First-principles data

With GGA-PBEsol, we obtain for a two-dimensional crystal of VSnS4 (biaxial strain ε∥ = +2%) (remark: without LO-TO splitting) a top optical phonon of 329 cm⁻¹.
Calculations on Li4Cr3FeO8 [C2] with PBE+U yield a lattice constant a of 10.33 Å, a lattice constant b of 5.904 Å, a lattice constant c of 5.133 Å and a β of the conventional cell of 109.4 °.
With GGA-PBE, we obtain for HfZrO4 [R-3m] an energy of formation of -3.4 eV per atom.
Calculations on HfNbO4 [P-4m2] with GGA-PBE yield a density of states within about 0.2 eV of the Fermi level of 0.660 states/eV per atom.
Calculations on In3Al2P5 [I-4m2] ((001)-plane biaxial strain: +2%) with GGA-PBEsol yield a mean electron mass of 0.14 electron masses.
Calculations on MgZn3O4 [Amm2] with GGA-PBEsol yield a volume of 12 Å³ per atom.
Calculations on L12 ScGa3 [Pm-3m] with GGA-PBE yield a density of states within about 0.2 eV of the Fermi level of 0.420 states/eV per atom, a mean Fermi velocity of 6.992 10⁵ m/s, a shear modulus (Hill average) of 35.93 GPa, a Young's modulus (Hill average) of 92.62 GPa, an elastic constant C11 of 125.8 GPa and an elastic constant C12 of 46.77 GPa.
Calculations on a two-dimensional crystal of SnSe2 (biaxial strain ε∥ = +3%) with GGA-PBEsol yield an electron affinity of 5.4 eV.
Calculations on NaLaCu10 [P6/mmm] (using the NaLaPd10 cell parameters) with GGA-PBE yield a density of states within about 0.4 eV of the Fermi level of 0.434 states/eV per atom.
Measurements on unstrained ZrSi (phase not stated) find a density of 5.65 g/cm³ (X-ray density). Calculations on ZrSi [P63/mmc] ((0001)-plane biaxial strain: +1.6%) with GGA-PBEsol yield a lattice constant c of 6.716 Å, a density of 4.847 g/cm³, a mean distance to the nearest neighbour of 2.739 Å, a shortest distance from Si to its first shell of neighbours of 2.739 Å, a longest distance from Si to its first shell of neighbours of 2.739 Å and a strain normal to the (0001) plane of -1.271 %.
Calculations on Nb2W3C2N3 [Pm] ((010)-plane biaxial strain: +3%) with DFT-LDA (remark: doubtful) yield an energy relative to the unstrained cell of 45.37 meV/atom.
With DFT-LDA, we obtain for ScAlO3 [R3c] a calculated smallest direct gap of 4.770 eV.